C2H6 adsorbed on an amorphous Al2O3 surface carrying 7.2 F per nm², 0.90 intact molecules per nm² / r2SCAN+rVV10 (remark: one small patch, and a learned potential made the glass; the surface is metastable, as it has a lower form) / shortest adsorbate-surface H(ads)···Al(surf) contact (non-bonded) 2.24 Å / maximum adsorption-induced C–H bond length change 0.012 Å / largest C-C bond length change upon adsorption 0.000 Å